DFT (r2SCAN) gives interstitial Si in rhombohedral BaTiO3 (R3m) a Si–O nearest-neighbour bond length for charge +4 of 1.68 Å and a Si–O nearest-neighbour bond length for charge +2 of 1.62 Å.
hybrid DFT (HSE06) predicts that Si_O in cubic La2O3 (remark: this charge state isn't settled) has a Si–O nearest-neighbour bond length for charge +3 of 1.69 Å, an off-center displacement of Si (charge state +3) of 2.62 Å, a Si–O nearest-neighbour bond length for charge 0 of 1.81 Å, an off-center displacement of Si (charge state 0) of 1.74 Å, a Si–La nearest-neighbour bond length for charge -2 of 2.72 Å and an off-center displacement of Si (charge state -2) of 1.02 Å.